DFT results

PdHg [P213], (001) surface, 13.0 Å film / r2SCAN+D3(BJ)-ATM+SOC (remark: doubtful: it includes the strain energy of another functional's geometry) / E_surf: 0.96 J/m2
Al₄ScY₅(110) [P4/mmm], 5.0 Å thick layer / r2SCAN+SOC (remark: doubtful: it includes the strain energy of another functional's geometry) / E_surf: 1.12 J/m2
Co₃Zr₂Hf(101̄0) [P3̄m1], 3.8 Å thick layer / DFT-PBEsol / E_surf: 2.07 J/m2
MoRbPO₅Cl(100) [P4/nmm], 9.7 Å thick layer / SOGGA (remark: doubtful: it includes the strain energy of another functional's geometry) / E_surf: 0.42 J/m2
Ga₂Ti₆C(111) [Fm3̄m], 4.7 Å thick layer / PET-OMat-S (machine-learned potential) / E_surf: 1.64 J/m2
LiScPdGe [F-43m], (110) surface, 6.6 Å film / HSEsol (remark: doubtful: it includes the strain energy of another functional's geometry) / E_surf: 1.34 J/m2
AgNaN₂O₄(100) [Fdd2], 7.7 Å thick layer / DFT-r2SCAN (remark: doubtful: it includes the strain energy of another functional's geometry) / E_surf: 0.18 J/m2
MgSn4Te5 [R-3m], (11-20) surface, 6.6 Å film / vdW-DF-cx (remark: doubtful: it includes the strain energy of another functional's geometry) / E_surf: 0.60 J/m2
SnGa₂In(100) [P4/nmm], 7.4 Å thick layer / TM (remark: doubtful: it includes the strain energy of another functional's geometry) / E_surf: 0.53 J/m2
PdNb₂(100) [Fmmm], 7.2 Å thick layer / DFT-HSE06 (remark: doubtful: it includes the strain energy of another functional's geometry) / E_surf: 2.41 J/m2
ZnRh₅W₄(101) [P4/mmm], 8.2 Å thick layer / DFT-PBEsol / E_surf: 3.18 J/m2
Li2UTe3 [C2/m], (010) surface, 12.7 Å film / PET-OMat-S+D3(BJ) (machine-learned potential) / E_surf: 1.02 J/m2
InAg₃Au(112̄0) [R3m], 8.9 Å thick layer / SevenNet-l3i5 (machine-learned potential) / E_surf: 0.59 J/m2
CuAg₆(112̄0) [R3̄m], 5.7 Å thick layer / EAM (force field) / E_surf: 1.03 J/m2
Zr2GaN [R3m], (11-20) surface, 8.1 Å film / DFT (LDA) (remark: doubtful: it includes the strain energy of another functional's geometry) / E_surf: 2.07 J/m2
ordered Sc₀.₈Ga₀.₂N(010) [Immm], 8.9 Å thick layer / DFT-HSE06 / E_surf: 1.15 J/m2